Calculated properties

LaCo$_{2}$Al$_{3}$ (P6/mmm, hexagonal) by r²SCAN -> bulk modulus K 98 GPa
V$_{2}$BeP (P2$_{1}$/m, monoclinic) by r²SCAN -> bulk modulus K 201 GPa
ThSeS (P2$_{1}$/m, monoclinic) by r2SCAN+rVV10 -> bulk modulus K 101 GPa
ReSbO6 (R-3) by r²SCAN -> bulk modulus K 72 GPa
La$_{3}$EuIr$_{2}$Si$_{6}$ (P6/mmm, hexagonal) by r²SCAN -> bulk modulus K 98 GPa
TiWBe$_{4}$B$_{4}$ (Cmmm, orthorhombic) by r²SCAN -> bulk modulus K 225 GPa
TiCu$_{4}$Al (F-43m, cubic) by r²SCAN -> bulk modulus K 150 GPa
TaFeAs (Pnma) by r²SCAN -> bulk modulus K 182 GPa
Sr$_{2}$LaTaO$_{6}$ (P2$_{1}$/c, monoclinic) by r²SCAN -> bulk modulus K 134 GPa
TaWN (P4/nmm, tetragonal) by r²SCAN -> bulk modulus K 340 GPa
SrAgBi (P6$_{3}$/mmc, hexagonal) by r2SCAN+rVV10 -> bulk modulus K 44 GPa
V$_{3}$Fe$_{3}$B$_{2}$C (P-62m, hexagonal) by GGA-PBE -> bulk modulus K 282 GPa
GdOsGa$_{3}$ (Pm-3m, cubic) by r²SCAN -> bulk modulus K 129 GPa
Sc$_{3}$Ni$_{4}$Al$_{2}$Si$_{2}$ (Immm, orthorhombic) by GGA-PBE -> bulk modulus K 124 GPa
Ta$_{5}$Re$_{3}$Ni$_{4}$ (P4/mmm, tetragonal) by r²SCAN -> bulk modulus K 267 GPa
mercury(II) orthoborate (R-3c, rhombohedral) by r2SCAN+rVV10 -> bulk modulus K 52 GPa